DFT results

CoAl₂Sn₂ in C2/m, no. 12 | MACE-MPA-0 (machine-learned potential) | incompressibility: 74 GPa
NbSn3S2Se6 in P2/m, -1.5% uniaxial strain along [001], other dimensions held | LDA | computed electronic band gap: 0.00 eV
MoAg₇ in I4/mmm, no. 139 | PBEsol+DMFT (remark: not the ground state) | long-time d-shell moment in the paramagnet (maximum over sites): 3.309 μ_B | largest instantaneous d-electron local moment: 3.560 μ_B
LaZnPO in R-3m | r²SCAN | V/N: 18.5 A^3/atom
Nb₃VSe₁₀ in Pm, no. 6, +2% biaxial strain in the (001) plane, other dimensions held | r²SCAN+D3(BJ) | E_strained − E_unstrained: 7.052 meV atom⁻¹ | half-trace of the in-plane stress tensor (compression negative): 2.181 GPa
Ga4SnSb2Te in Fmm2, +1.6% biaxial strain in the (001) plane | Hartree-Fock | V/N: 31.6 A^3/atom
Fe₂Co₂Ni in R3m, no. 160, -1.2% biaxial strain in the (0001) plane | PBEsol | computed electronic band gap: 0.00 eV
diamond-cubic Ge in Fd-3m | r²SCAN | computed minimum direct band gap: 0.310 eV